Calculated properties

PtCo₂ [I4/mmm, no. 139]
functional: r2SCAN
Fermi-level density of states g(E_F) in the presence of SOC: 0.78 per eV per atom
cohesion energy calculated with SO coupling: 4.85 eV/atom

Ag₃IF₃ [C2/m, no. 12]
functional: r2SCAN
Fermi-level density of states g(E_F) in the presence of SOC: 0.68 per eV per atom

Mn₂AcTlO₆ [Imm2, no. 44]
functional: r2SCAN+U
Fermi-level density of states g(E_F) in the presence of SOC: 0.18 per eV per atom

Zn₄Ir₂Sr₃ [C2/m, no. 12]
functional: r2SCAN
Fermi-level density of states g(E_F) in the presence of SOC: 0.46 per eV per atom